DFT results

SmIr2Sn2 [I4/mmm] by TM → net magnetization 1.2 μB/atom
iron palladium [I41/amd], -0.5% (001) biaxial strain by LAK → net magnetization 1.7 μB/atom [experiment: unstrained FePd (disordered fcc, Fm-3m): saturation moment per atom = 1.5 μB (298 K, atomically disordered)]
NbFeNiIn [Imm2] by hybrid DFT (HSE06) → net magnetization 0.5 μB/atom
manganese(II) hexafluorotitanate [R-3] by WC → net magnetization 0.6 μB/atom
TiMoPt6 [P4/mmm] by DFT-PBEsol → net magnetization 0.2 μB/atom
VAu [P4/nmm], keeping the TiAu lattice by PBEsol+SOC → net magnetization 0.3 μB/atom
MnPtNi2N [P4/mmm] by DFT (r2SCAN) → net magnetization 0.2 μB/atom
Pb2Fe2OS2F2 [I4/mmm], -3% (001) biaxial strain by HISS → net magnetization 0.9 μB/atom